According to r²SCAN, intermetallic SrPd3Zn2 (21-30) (space group P6/mmm) has an E_vac − E_F of 3.40 eV.
At the Eliashberg theory (on r²SCAN's linear response, with PBEsol's spin-orbit correction) level, Sc2TeI2 (space group R-3m) shows a Sommerfeld constant from r2SCAN with any spin-orbit coupling correction included of 11.09 mJ/(mol K²), an anisotropic Migdal–Eliashberg critical temperature T_c (r²SCAN, SOC-corrected where applicable) of 3.3 K, an electron-phonon coupling constant of 0.79, an isotropic Migdal–Eliashberg critical temperature of 2.9 K, a r2SCAN pairing gap variation over the Fermi surface, with spin-orbit correction if any of 65 % and a clean-limit λ_L (r2SCAN, SOC-corrected where applicable) of 91 nm.